Calculated properties

Within B2GP-PLYP-D3(BJ)//ωB97X-D3(BJ), the gas-phase dissociative ionization e⁻ + SiMe2Br → SiMeBr⁺ + CH3 + 2 e⁻ (remark: not checked against measurements) is found to have a minimum energy thermochemically required for the reaction at 0 K of 10.75 eV.

Within HSE06, a Co substitutional on C in 3C-SiC [F-43m, no. 216] (remark: this method missed its lab check on levels) is found to have a full width at half maximum of the emission band at room temperature for electron capture at charge +2 of 0.41 eV.

Within transition-state theory on r2SCAN+rVV10, the reaction HfCp(NMe2)3 → C11H22HfN3* + H* (by C-H scission; HfCp(NMe2)3 = (cyclopentadienyl)tris(dimethylamido)hafnium) at a full inhibitor layer of ethanethiol (bound by EtSH → C2H5S* + ½ H2; 6.1 per nm²), less one molecule per cell, on bare tungsten(110) (lateral cell area 1.48 nm², under 10 Pa of gas) (remark: not checked against measurements; a product has no bond to the surface, and might desorb; assumes that the H is carried off; with estimated vibrations) is found to have a log10 of the net turnover frequency in s⁻¹ at 150 °C, neglecting competing reactions of -9.0, a log10 of the net turnover frequency in s⁻¹ at 250 °C, neglecting competing reactions of -8.7 and a log10 of the net turnover frequency in s⁻¹ at 350 °C, neglecting competing reactions of -8.4.

Within r²SCAN, Zn on the Ga site neighboring a H interstitial in InGaZnO<sub>4</sub> [P2/m, no. 10] (Ga/Zn row ordering, q = 0) (remark: such values missed their lab check) is found to have a ΔE<sub>B</sub>(O 1s) w.r.t. perfect bulk (initial-state approx., 1 atom, 1.3 Å from defect center) of 0.76 eV, a ΔE<sub>B</sub>(O 1s) w.r.t. perfect bulk (initial-state approx., 1 atom, 1.7 Å from defect center) of -0.25 eV, an O 1s binding-energy shift from the defect-free crystal in the initial-state approximation (average of 2 atoms 2.6 Å from the defect center) of -0.35 eV, a ΔE<sub>B</sub>(O 1s) w.r.t. perfect bulk (initial-state approx., 1 atom, 2.7 Å from defect center) of -0.07 eV, an O 1s binding-energy shift from the defect-free crystal in the initial-state approximation (average of 2 atoms 3.2 Å from the defect center) of -0.04 eV and an O 1s binding-energy shift from the defect-free crystal in the initial-state approximation (average of 2 atoms 3.7 Å from the defect center) of 0.28 eV.

gaseous Ge(OH)(dmap)⁻ (doublet, rearranged, anion of: (1-dimethylamino-2-propoxo)(hydroxo)germanium) was studied in ωB97X-D3(BJ) (remark: the ion is at best metastable), where its energy of zero-point vibrations equals 5.034 eV.

Within rev-vdW-DF2 with HSE06 band edges, interstitial Na in α-TeO2 [P41212] (with the pure elements as reservoirs) (remark: a lower state may be missing; not checked against measurements) is found to have an E<sub>form</sub> (E<sub>F</sub> at midgap) of -0.78 eV and a preferred defect charge q with the electron chemical potential at mid-gap of 1 e.

the gas-phase reaction WF6 + Si(NH2)(OSiH3)3 → W(NHSi(OSiH3)3)F5 + HF (second reactant: a molecular model of an amino group on oxide; surface modeled: silicon oxynitride) was studied in transition-state theory with Eckart tunneling on PW6B95-D3(BJ)//ωB97X-D3(BJ) (remark: not checked against measurements), where its base-10 logarithm of the limiting high-pressure rate constant k<sub>∞</sub> in cm³ molecule⁻¹ s⁻¹ at 100 °C equals -28.4, its base-10 logarithm of the limiting high-pressure rate constant k<sub>∞</sub> in cm³ molecule⁻¹ s⁻¹ at 200 °C equals -25.9, its base-10 logarithm of the limiting high-pressure rate constant k<sub>∞</sub> in cm³ molecule⁻¹ s⁻¹ at 300 °C equals -24.2 and its base-10 logarithm of the limiting high-pressure rate constant k<sub>∞</sub> in cm³ molecule⁻¹ s⁻¹ at 400 °C equals -23.1.

Within r2SCAN+rVV10, the band of the bend of CH bonded to two C and Hf (mixed with the C-C stretch of CH bonded to two C and Hf; the 3rd highest in wavenumber of 5 such; 2 modes per cell) at the reacting site after the step O-H* + Hf(MeCp)2Me(OMe) → O-Hf(MeCp)2(OMe)* + CH4 on α-cristobalite SiO2(101) with 4.9 single silanols per nm² (1.6 nm² cell) (remark: not checked against measurements; the product may have lower forms) is found to have a per-cell infrared absorption intensity for light polarized normal to the surface of 3.4 km/mol.

Within PBEsol, Pca2₁ HfO<sub>2</sub> with 3.12% Sc on cation sites and 1.56% F on anion sites (no applied stress, random alloy modelled by one Hf<sub>31</sub>ScO<sub>63</sub>F SQS, single-domain, axis convention: 1 the longest axis, 3 parallel to P on the fluorite-referenced branch) (remark: not checked against measurements) is found to have an elastic constant C<sub>11</sub> of 390 GPa, an elastic constant C<sub>22</sub> of 395 GPa, an elastic constant C<sub>33</sub> of 388 GPa, an elastic constant C<sub>23</sub> of 130 GPa, an elastic constant C<sub>13</sub> of 117 GPa and an elastic constant C<sub>12</sub> of 152 GPa.

Within r2SCAN+rVV10, a free-standing (010) film of 2 cation layers cut from polar orthorhombic (Pca21) Hf0.5Zr0.5O2 (polar axis c, Hf and Zr in alternate planes, with 2 H2O taken up on each face per 27 Å² cell) (remark: the same calculation in HSE06 missed its lab check; sensitive to the arrangement of H; the k-mesh can miss a band edge) is found to have an average bulk-referenced IP of the two surfaces of 7.01 eV.

The reaction Hf(NMe2)4 → C8H23HfN4* + H* (by C-H scission; Hf(NMe2)4 = tetrakis(dimethylamido)hafnium) at a full inhibitor layer of butanethiol (bound by BuSH → C4H9S* + ½ H2; 5.7 per nm²) on bare ruthenium(0001) (lateral cell area 1.57 nm², under 10 Pa of gas) was studied in transition-state theory on optB88-vdW//r2SCAN+rVV10 (remark: not checked against measurements; a surface atom is drawn up, over an unknown barrier; from a constrained structure, not a true saddle; the final products' energy is unknown; with estimated vibrations), where its log10 of the net turnover frequency in s⁻¹ at 150 °C, neglecting competing reactions equals -55.1, its log10 of the net turnover frequency in s⁻¹ at 250 °C, neglecting competing reactions equals -45.9 and its log10 of the net turnover frequency in s⁻¹ at 350 °C, neglecting competing reactions equals -39.5.

rutile TiO2 with 1 Al for Ti and 1 interstitial H in 8 formula units (lowest arrangement found, (110) film at +2% biaxial strain, space group P1, the ideal rutile cell's axes a ≤ b, single domain at 0 K and fixed strain) was studied in r2SCAN+rVV10 with PBEsol's Born charges and ε∞ (remark: this method missed its lab check; the cell is polar, so this may be a frozen ferroelectric's response; r2SCAN+rVV10 missed a lab check of how strain shifts anatase's soft mode; undoped rutile TiO2 comes out much too soft), where its induced out-of-plane polarisation at a field of 1 MV/cm, in the softer sense equals 8.34 μC cm⁻² and its energy-storage density W at 1 MV/cm normal to the film in the softer sense equals 3.94 J/cm³.

the elementary step NH<sub>3</sub>* + * → NH<sub>2</sub>* + H* on Co(0001) was studied in rev-vdW-DF2 (remark: this method missed its lab check), where its activation energy from the adsorbed reactant equals 1.14 eV and its saddle-point energy with respect to the gaseous reactant equals 0.23 eV.

Within HSE06 ΔSCF on r2SCAN geometries, a F substitutional on O neighboring a vacancy on the La sublattice in hexagonal La<sub>2</sub>O<sub>3</sub> (charge -2, on the O site with 4 La at 2.37 to 2.45 Å, atom: O with 3 La at 2.28 to 2.32 Å, 2.5 Å from the defect) (remark: such values missed their lab check) is found to have an O 1s core-level shift relative to the same site in the perfect crystal of -0.64 eV and an O 1s core-level shift with respect to the site-averaged pristine bulk value of -0.51 eV.

the reaction TaOBr(g) → TaO(g) + Br(g) was studied in CCSD(T)//ωB97X-D3(BJ) (remark: not checked against measurements; a ground state's spin is unsure), where its BDE at 0 K equals 3.52 eV.

Within r2SCAN on r2SCAN+rVV10 geometries, a C atom (bonded to 3 H and C; one of 3 alike) of gaseous triethoxyarsine (As(OEt)3) (free molecule) is found to have a C Bader charge (ground state) of 0.05 e, a QTAIM charge of C in the presence of the core hole, including the hole's charge of -1.15 e and an initial-state C 1s CLS range over like atoms (max − min) of 0.32 eV.

the reaction N2* → 2 N* on Si-terminated TaSi2(10-12) was studied in harmonic transition-state theory on rev-vdW-DF2 (remark: this method missed its lab check on barriers; the surface itself rearranges), where its log10 of the reverse reaction rate per site in s⁻¹ at unit coverages and 300 °C equals -15.9.

Within B3LYP-D4/C-PCM, the sixth transition state in the aqueous cleavage of the Si-N bond of Si(NH2)2(OH)-NHSiH3 (a cluster model of silicon nitride) by water (helped by H3PO4) (3 further explicit waters, etchant at 1 mol/L, associative path; at this point: H transfer) is found to have a Si-N bond distance (bond to the leaving group) of 1.806 Å and a magnitude of the imaginary frequency ν‡ of 668 1/cm.

Within rev-vdW-DF2, the dissociation of adsorbed N<sub>2</sub>H<sub>4</sub> into 2 adsorbed NH<sub>2</sub> on Ir(111) with 3.9 preadsorbed NH per nm² (periodic surface cell of 1.03 square nanometres) (remark: this method missed its lab check on clean surfaces' barriers; the layer has a lower arrangement that the search missed; the search may have missed a lower arrangement of the layer; any barrier to entering the layer is left out) is found to have a saddle-point energy with respect to the gaseous reactant of -0.87 eV.

Within PBEsol + Boltzmann transport with a constant mean free path, rock-salt TaN (r2SCAN lattice parameters and atomic positions) (remark: the same calculation in r2SCAN missed its lab check; the lattice has imaginary phonons at 295 K in one or more functionals) is found to have an ordinary Hall effect (OHE) coefficient at 295 K (weak field, negative for electrons) of -0.460 ×10⁻¹⁰ m³/C.

the gas-phase reaction As(NMe2)3 → AsH(NMe2)2 + MeN=CH2 was studied in PBE0-D3(BJ) (remark: not checked against measurements), where its single-step enthalpy barrier at 298 K equals 310.5 kJ/mol and its entropy change from reactants to transition state at 298 K and 1 bar, one step equals -1 J/(mol K).

the product adduct in the gas-phase ligand-exchange reaction of VOCl<sub>3</sub> with BH<sub>3</sub> to give VH(O)Cl<sub>2</sub> and BH<sub>2</sub>Cl (spin multiplicity 1) was studied in ωB97X-D3(BJ), where its ΔS with respect to the free reactants at 298 K and 1 bar equals -147.6 J/(mol K), its length of the additional V-B bond between the two reactants equals 2.19 Å, its Mayer bond index of the additional V–B bond joining the two reactants equals 0.49, its length of the additional V-H bond between the two reactants equals 1.79 Å, its Mayer bond index of the additional V–H bond joining the two reactants equals 0.36 and its net Hirshfeld charge on the first reactant moiety equals 0.01 e.

Within PBEsol, scandium-doped AlN, hexagonal BN-like polymorph with planarity enforced, 25% cation-site doping (in-plane cell vectors of the wurtzite phase's (0001) plane scaled by +1% biaxial strain, one special quasi-random Al<sub>36</sub>Sc<sub>12</sub>N<sub>48</sub> cell) (remark: not checked against measurements) is found to have a lattice constant a of 3.259 Å and a unit-cell parameter c of 4.404 Å.

Within G0W0 from r2SCAN + r2SCAN relaxation energies, a Ti interstitial in GaAl<sub>7</sub>N<sub>8</sub> [Cm, no. 8] (alloy with ordered site occupancies) (remark: a lower state may be missing; less sure for a partly filled d or f shell; an unsure finite-size correction; the host's gap may be too narrow; not converged with the cell's size; not checked against measurements) is found to have a trap level E<sub>t</sub> − E<sub>v</sub> (4+/3+) of 1.23 eV.